* ZnNiY2O6(11-20) surface (space group R-3, No. 148), 10.9 Å thick layer: vdW-DF2 ionization potential 6.62 eV